Simulation summary

Formula & Symmetry & Theory & Calculated energy gap [eV] \\
\hline
MgZrSb & I4/mmm & HSE12s+SOC & 0.0 \\